{"formula": "wurtzite-structure ZnO with 41.7% of its cation sites occupied by Ca", "case": "stress-free, one quasi-random Zn28Ca20O48 cell, single domain", "xc": "HSE06 hybrid DFT", "remark": "the same calculation in r2SCAN+rVV10 missed its lab check", "d33,f piezo coefficient of a clamped thin film (c-axis direction) [pm/V]": 20.60}
{"formula": "monoclinic Hf0.5Zr0.5O2 (P21/c) missing 3.12% of its O atoms, with the resulting vacancies uncompensated", "case": "clamped to the polar phase's (001) plane at 0% biaxial strain, in its own lowest orientation, one quasi-random Hf16Zr16O62 cell", "xc": "r2SCAN+rVV10", "effective coordination number of Hf": 6.8, "average bond distance of Hf to its bonded neighbors [Å]": 2.127, "effective coordination number of Zr": 6.3, "average bond distance of Zr to its bonded neighbors [Å]": 2.137, "effective coordination number of O": 3.4, "average bond distance of O to its bonded neighbors [Å]": 2.132}
{"formula": "amorphous mixed oxide of indium, gallium and zinc in the atomic proportions 4:2:3", "case": "H on metal at an O vacancy holding two H (charge 0)", "xc": "LAK on r2SCAN geometries", "remark": "such values missed their lab check, which had only other elements; a learned potential made the glass", "²H C_Q magnitude (mean of 10 sites) [MHz]": 0.062, "min abs(C_Q) for ²H over 10 sites [MHz]": 0.035, "largest absolute ²H quadrupole coupling constant C_Q among 10 sites [MHz]": 0.097, "1σ width of the distribution of ²H quadrupolar coupling (C_Q) magnitudes over 10 sites [MHz]": 0.020}
{"formula": "alpha-Ti", "sg": "P63/mmc", "xc": "HSE06 hybrid DFT", "remark": "not checked against measurements; the lattice has imaginary phonons at 295 K in one or more functionals", "resistivity–mean free path product for transport along a, constant-λ approximation [×10⁻¹⁶ Ω m²]": 14.1, "(ρ₀λ)_c, constant mean free path [×10⁻¹⁶ Ω m²]": 11.9, "product of bulk resistivity and electron mean free path, averaged over current directions, with constant mean free path [×10⁻¹⁶ Ω m²]": 13.3}
{"formula": "splitting of molecularly adsorbed H2 into 2 H adatoms on the Si-terminated IrSi(011) facet (axes ordered b < a < c)", "xc": "harmonic transition-state theory on RPBE//rev-vdW-DF2", "remark": "the saddle is mainly another motion than the bond's breaking", "decadic logarithm of the forward rate coefficient in s⁻¹ at 200 °C": 5.3, "decadic logarithm of the forward rate coefficient in s⁻¹ at 300 °C": 6.2, "decadic logarithm of the forward rate coefficient in s⁻¹ at 400 °C": 6.9, "log10 of the reverse rate constant in s⁻¹ at 300 °C, per site at unit coverages": 5.0, "log10 of the reactive uptake coefficient per gas-surface collision at T = 300 °C": -6.2}
{"formula": "underdense amorphous InGaZnO4 of density 5.53 g/cm³", "case": "In atom (with a share of the trapped electrons; neighbours O at 2.15, 2.21 and 2.26 Å; nearest metal Zn at 3.05 Å; 1.56 Å from the defect) at an O vacancy (charge 0; the missing O was bonded to 2 In and 1 Zn; nearest metals In at 1.6 Å, In at 1.9 Å, Zn at 3.4 Å, Zn at 3.4 Å and Zn at 3.5 Å)", "xc": "HSE06 on r2SCAN geometries", "remark": "such values missed their lab check, which had only other elements; a learned potential made the glass", "nuclear quadrupole interaction constant C_Q(¹¹⁵In) [MHz]": -350, "electric field gradient asymmetry parameter": 0.29}
{"formula": "clean Ru(0001) surface", "case": "reaction MoCl5 → MoCl4* + Cl* at a full inhibitor layer of trimethoxy(propyl)silane (bound by Si(nPr)(OMe)3 → SiC6H15O3* + ½ H2; 1.9 per nm²), less one molecule per cell,, 1.57 nm² cell, gas at 10 Pa", "xc": "transition-state theory on rev-vdW-DF2//r2SCAN+rVV10", "remark": "not checked against measurements; other bonds change too; with estimated vibrations", "log10 k_r (reverse reaction, k_r in s⁻¹) at 400 °C": 7.6}
{"formula": "SiH4 adspecies on the Si termination of TaSi2(10-12)", "xc": "r2SCAN+rVV10//rev-vdW-DF2", "remark": "the same calculation in rev-vdW-DF2 missed its lab check; some starts fell apart, so it may be short-lived", "adsorption energy E_ads (negative = bound) [eV]": -0.91}